DFT results

1. Co₃Ni (space group P6₃/mmc): r²SCAN volume 10.6 Å³/atom